First-principles data

tetragonal niobium arsenide (NbAs) in I4₁md, No. 109, suspended (001)-oriented film, 2.95 nm in thickness,, 20 atomic layers, unlike faces with the top one Nb-terminated, with 8.3 F atoms/nm² adsorbed in an ordered layer on the top face / PBEsol on rescaled r2SCAN geometries (remark: not checked against measurements) / adsorption energy per F atom relative to ½ F₂ (negative = bound, no ZPE): -4.55 eV